r2SCAN+rVV10 shifted to the HSE06 gap predicts that CsPrS2 [R-3m] (remark: 4f levels left out) has an optical absorption edge at 1 μm⁻¹ (direct transitions only) of 3.40 eV, a calculated E_onset − E_g of 0.39 eV, an optical absorption edge at 10 μm⁻¹ (direct transitions only) of 3.56 eV, a direct absorption coefficient at 589 nm of 0.00 per μm and an ideal PCE at 0.5 μm absorber thickness (direct transitions only) of 1.5 %. r2SCAN+U gives Rb₂UI₂Br₄ [C2/m, no. 12] a N_v at 300 K of 3.4e+20 per cm³, a spacing between the uppermost valence band and the next one of like spin of 0.00 eV and a magnitude of the VBM offset between spin channels of 0.55 eV. DFT-r2SCAN gives strontium calcium silicide (SrCaSi₂) [Amm2, no. 38] a reflectivity for light of wavelength 450 nm of 38 %, a reflectivity for light of wavelength 550 nm of 40 %, a reflectivity for light of wavelength 633 nm of 34 % and a reflectivity for light of wavelength 650 nm of 33 %. DFT-r2SCAN predicts that scandium nickel germanide (Sc₃Ni₁₁Ge₄) [P6₃/mmc, no. 194] has a mean Bader atomic volume of scandium of 10.3 Å3, a mean Bader atomic volume of nickel of 12.9 Å3 and a mean Bader atomic volume of germanium of 15.0 Å3. r2SCAN+rVV10 shifted to the HSE06 gap predicts that C₄H₁₂F₁₀N₂Th₂ [P2₁/c, no. 14] has a refractive index along the b axis at 589 nm of 1.57, a refractive index at 589 nm at 27° to the c axis of 1.58 and a refractive index at 589 nm in a direction 42° from the a axis of 1.58. DFT-r2SCAN gives PdAu5Ga4 [C2/m] a reflectivity for light of wavelength 450 nm of 60 %, a reflectivity for light of wavelength 550 nm of 62 %, a reflectivity for light of wavelength 633 nm of 70 % and a reflectivity for light of wavelength 650 nm of 71 %. DFT-r2SCAN predicts that the Zr-Cu-Al compound ZrCu₄Al [P6/mmm, no. 191] has an ω_p of 5.07 eV, an rms Fermi velocity ⟨v_F²⟩^(1/2) of 4.71 ×10⁵ m/s, a figure of merit ρ_0λ of 10.0 ×10⁻¹⁶ Ω m², a minimum plasma frequency of 4.70 eV, a largest intraband plasma frequency of 5.24 eV and a ρλ product along the best axis of 9.30 ×10⁻¹⁶ Ω m². r2SCAN+rVV10 predicts that the Rb-K-Bi compound RbK₂Bi [Fm3̄m, no. 225] has a shortest K–Bi distance of 3.72 angstrom and a shortest Rb–K distance of 3.72 angstrom. DFT-r2SCAN predicts that aluminum molybdenum oxide (Al₂MoO₆) [P4₂/mnm, no. 136] has a 3p orbital population per Al atom (occupied states) of 0.6, a barycentre of the filled part of the Al 3p band referenced to the valence band edge E_v of -4.67 eV, a 4d orbital population per Mo atom (occupied states) of 3.3, a barycentre of the filled part of the Mo 4d band referenced to the valence band edge E_v of -5.08 eV, a 2p orbital population per O atom (occupied states) of 5.0 and a barycentre of the filled part of the O 2p band referenced to the valence band edge E_v of -3.23 eV. DFT-r2SCAN gives lanthanum rhodium iridium phosphide (La₂RhIr₃P₄) [P4̄m2, no. 115] (remark: metallic, and in good metals electrons carry most of the heat) a Pugh ratio (K/G) of 2.26, a longitudinal acoustic velocity of 5.13 km s⁻¹, a transverse speed of sound of 2.71 km s⁻¹, a Debye-averaged speed of sound of 3.03 km s⁻¹, a Debye temperature of 350 K and a minimum lattice thermal conductivity of 0.89 W/(m K). DFT-r2SCAN predicts that the Cs-Au-Tl compound Cs₄Au₃Tl [Pmm2, no. 25] has an ω_p of 1.95 eV, an rms Fermi velocity ⟨v_F²⟩^(1/2) of 4.16 ×10⁵ m/s, a figure of merit ρ_0λ of 60.9 ×10⁻¹⁶ Ω m², a minimum plasma frequency of 0.48 eV, a largest intraband plasma frequency of 2.65 eV and a ρλ product along the best axis of 35.2 ×10⁻¹⁶ Ω m². r2SCAN+U predicts that RaFe₂(PO₄)₂ [P1̄, no. 2] has a 3d orbital population per Fe atom (occupied states) of 6.2, a barycentre of the filled part of the Fe 3d band referenced to the valence band edge E_v of -3.78 eV, a 3p orbital population per P atom (occupied states) of 1.1, a barycentre of the filled part of the P 3p band referenced to the valence band edge E_v of -6.91 eV, a 2p orbital population per O atom (occupied states) of 5.1 and a barycentre of the filled part of the O 2p band referenced to the valence band edge E_v of -4.71 eV.